Computed values

According to r²SCAN, a (001) slab of TiCo<sub>2</sub>B<sub>4</sub> (space group Immm, #71) (Co termination above B) has a γ<sub>surf</sub> of 2.9 J/m2.
According to r2SCAN+U, a (010) slab of AgNiF<sub>3</sub> (space group Cmcm, #63) (Ag termination above 2 F) has a γ<sub>surf</sub> of 0.7 J/m2.
At the r²SCAN level, a (110) slab of BaMn<sub>3</sub>(PO<sub>4</sub>)<sub>3</sub> (space group Imma, #74) (half a layer of Mn termination above O) shows a γ<sub>surf</sub> of 0.7 J/m2.
At the r²SCAN level, the (010) surface of Ca2AlSbO6 (space group P21/c) (ending in 2 O over Ca) shows a γ<sub>surf</sub> of 1.7 J/m2.
At the r2SCAN+U level, the (100) surface of BaNiF4 (space group Cmc21) (ending in half a plane of BaNiF4 over BaNiF4) shows a γ<sub>surf</sub> of 0.6 J/m2.
At the r²SCAN level, a (100) slab of X1-lutetium oxyorthosilicate (O termination above LuO) shows a γ<sub>surf</sub> of 0.8 J/m2.
At the r2SCAN+U level, a (01-12) slab of CuCoO<sub>3</sub> (space group R-3, #148) (2 O termination above CuCo) shows a γ<sub>surf</sub> of 1.4 J/m2.
According to r²SCAN, the (001) surface of Mg2CrRh5B2 (space group P4/mbm) (ending in half a plane of Mg2CrB2 over 5 Rh) has a γ<sub>surf</sub> of 2.5 J/m2.
At the r²SCAN level, SnPt2Tb (10-10) (space group P63/mmc) (a half-occupied layer of Sn termination above TbPt2) shows a γ<sub>surf</sub> of 1.4 J/m2.
At the r²SCAN level, a (10-12) slab of RbPbIO<sub>6</sub> (space group P6<sub>3</sub>22, #182) (O termination above O) shows a γ<sub>surf</sub> of 0.7 J/m2.
At the r2SCAN+U level, a (010) slab of CaLaCrWO<sub>6</sub> (space group Pc, #7) (2 O termination above Ca) shows a γ<sub>surf</sub> of 1.4 J/m2.
At the r²SCAN level, a (110) slab of Ca<sub>2</sub>Rh<sub>3</sub>O<sub>8</sub> (space group C2/m, #12) (O termination above O and Ca) shows a γ<sub>surf</sub> of 1.2 J/m2.
According to r²SCAN, a (110) slab of L12 MnPt<sub>3</sub> (space group Pm-3m, #221) (half a layer of MnPt termination above 2 Pt) has a γ<sub>surf</sub> of 2.2 J/m2.
At the r2SCAN+rVV10 level, a (101) slab of Ca<sub>3</sub>AlSb<sub>3</sub> (space group Pnma, #62) (half a layer of Ca<sub>2</sub>Sb<sub>2</sub> termination above Ca) shows a γ<sub>surf</sub> of 0.7 J/m2.
According to r²SCAN, a (10-10) slab of hexagonal yttrium disilicide (Si termination above Y) has a γ<sub>surf</sub> of 0.8 J/m2.
At the r²SCAN level, a (100) slab of half-Heusler ScAuSn (half a layer of Au termination above ScSn) shows a γ<sub>surf</sub> of 1.3 J/m2.
According to r²SCAN, the (211) surface of Ta (space group Im-3m) (ending in Ta over Ta) has a γ<sub>surf</sub> of 2.9 J/m2. Experimentally, Ta (bcc, Im-3m) has a mean surface energy of 2.8 J/m².
At the r2SCAN+U level, a (010) slab of Ba<sub>4</sub>FeRuO<sub>8</sub> (space group Cmmm, #65) (Ba<sub>2</sub>O<sub>2</sub> termination above FeRuO<sub>4</sub>) shows a γ<sub>surf</sub> of 0.5 J/m2.
At the r²SCAN level, a (101) slab of EuPd<sub>2</sub>Si<sub>2</sub> (space group I4/mmm, #139) (half a layer of Eu termination above Pd) shows a γ<sub>surf</sub> of 1.3 J/m2.
According to r²SCAN, the (102) surface of DyAsTe (space group Pnma) (ending in As over Te) has a γ<sub>surf</sub> of 0.9 J/m2.
At the r²SCAN level, a (110) slab of cubic perovskite strontium chromite (space group Pm-3m, #221) (half a layer of O termination above SrCrO) shows a γ<sub>surf</sub> of 1.2 J/m2.
According to r²SCAN, the (001) surface of YPtZn (space group Pnma) (ending in Y over Pt) has a γ<sub>surf</sub> of 1.5 J/m2.
At the r2SCAN+rVV10 level, a (010) slab of (H<sub>3</sub>O)Al(H<sub>5</sub>O<sub>2</sub>)F<sub>5</sub>·2H<sub>2</sub>O (space group Pc, #7) (AlF<sub>4</sub> termination above 6 H) shows a γ<sub>surf</sub> of 0.4 J/m2.
According to r2SCAN+rVV10, the (001) surface of CaSb2F8 (space group C2/m) (ending in Sb over F) has a γ<sub>surf</sub> of 0.2 J/m2.